{"formula": "orthorhombic NiTiSiO₅", "sg": "Pnma, No. 62", "xc": "r2SCAN+U", "energy above competing phases [meV/atom]": -8}
{"formula": "tetragonal CuOs₂O₆", "sg": "P4₂/mnm, No. 136", "xc": "r2SCAN+U", "energy of formation [eV/atom]": -1.12}